{"compound": "LiPrSb(001)", "space_group": "P4/nmm, no. 129", "method": "r2SCAN meta-GGA", "work function Φ [eV]": 2.89}
{"compound": "CdAs2O6", "space_group": "P-31m, no. 162", "method": "HSE06 hybrid DFT", "calculated bandgap energy [eV]": 4.20}
{"compound": "ε-Ni3N", "method": "r2SCAN meta-GGA", "total magnetic moment per atom [μB/atom]": 0.00}
{"compound": "MnTi3Se6", "space_group": "R-3, no. 148", "method": "r2SCAN meta-GGA", "formation energy from the elements [eV atom⁻¹]": -1.27}
{"compound": "Nb5C2", "space_group": "C2/c, no. 15", "method": "r2SCAN meta-GGA", "mean atomic volume [Å^3/atom]": 14.8}
{"compound": "Sr(SH)I", "space_group": "P63mc, no. 186", "method": "diffusion Monte Carlo on cohesion (with LDA's fixed nodes, against r2SCAN+rVV10)", "diffusion Monte Carlo correction to the cohesive energy [eV atom⁻¹]": -0.06}
{"compound": "CaCoIn5", "space_group": "P4/mmm, no. 123", "method": "r2SCAN meta-GGA", "compression modulus [GPa]": 57}
{"compound": "K3AlSb2", "space_group": "Ibam, no. 72", "method": "HSE06 hybrid DFT", "calculated bandgap energy [eV]": 1.47}